{"formula": "Ti2ZrSSe5", "sg": "P3m1", "case": "neutral Se interstitial, 36-atom cell, from the pure elements", "xc": "PBE+D3(BJ)", "formation enthalpy [eV]": 2.1}
{"formula": "β-NaS", "sg": "P63/mmc", "case": "neutral S interstitial, under +1% of biaxial strain in the (0001) plane, 32-atom cell, Na-rich", "xc": "GGA-PBEsol", "formation enthalpy [eV]": 2.2}
{"formula": "PbI2", "sg": "P63mc", "case": "neutral I vacancy (site 1 of 4), 36-atom cell, Pb-rich", "xc": "SevenNet-0+D3(BJ) (machine-learned potential)", "formation enthalpy [eV]": 0.3}
{"formula": "Ti3MoSi4", "sg": "No. 47", "case": "point defect V_Ti⁰ (site 3 of 3), under -1.5% of biaxial strain in the (010) plane (on the ordered crystal's own axes), 32-atom cell, from the pure elements", "xc": "r²SCAN", "formation enthalpy [eV]": 2.0}
{"formula": "BaSrNb2O6", "sg": "Cmmm", "case": "neutral O vacancy (site 2 of 2), 30-atom cell, from the pure elements", "xc": "revTPSS", "remark": "doubtful: it includes the strain energy of another functional's geometry", "formation enthalpy [eV]": 6.1}
{"formula": "Nb2WCN2", "sg": "No. 156", "case": "point defect V_C⁰, 24-atom cell, from the pure elements", "xc": "PET-OMAD-S (machine-learned potential)", "formation enthalpy [eV]": 2.4}
{"formula": "K2WCl6", "sg": "Fm-3m", "case": "neutral H interstitial, 36-atom cell, from the pure elements", "xc": "GGA-PBEsol", "formation enthalpy [eV]": 2.8}
{"formula": "Ga2Al3P4As", "sg": "No. 8", "case": "point defect P_Al⁰ (site 2 of 3), 30-atom cell, from the pure elements", "xc": "WC", "remark": "doubtful: it includes the strain energy of another functional's geometry", "formation enthalpy [eV]": 3.0}
{"formula": "BC2N", "sg": "Pmm2", "case": "neutral C vacancy (next to 2 B and 2 C), 32-atom cell, from the pure elements", "xc": "PET-OMat-S (machine-learned potential)", "formation enthalpy [eV]": 4.8}
{"formula": "alumina", "sg": "No. 148", "case": "point defect V_Al⁰ (site 1 of 3), 40-atom cell, Al-rich", "xc": "DFT-LDA", "remark": "doubtful: it includes the strain energy of another functional's geometry", "formation enthalpy [eV]": 12.9}
{"formula": "CaH2O2", "case": "neutral O vacancy in a sheet, 35-atom cell, from the pure elements", "xc": "SevenNet-l3i5 (machine-learned potential)", "formation enthalpy [eV]": 4.2}
{"formula": "ScVS2Se2", "sg": "No. 156", "case": "point defect S_Se⁰ (next to 3 Sc), 24-atom cell, from the pure elements", "xc": "r2SCAN+rVV10", "remark": "doubtful: it includes the strain energy of another functional's geometry", "formation enthalpy [eV]": 0.0}